Task: estimate the r²SCAN result for As substituting for Si at the Σ5 (001) twist grain boundary in diamond-cubic Si (most stable site, charge 0, one solute atom per 1.48 nm²) (remark: a carrier is delocalized, so it depends on the cell's size).
Answer: shortest As–Si interatomic distance involving the solute 2.34 Å, Bader charge of the arsenic solute -0.93 e, Hirshfeld spin moment of the As solute 0.06 Bohr magnetons and V_Vor(As solute) 20.3 Å³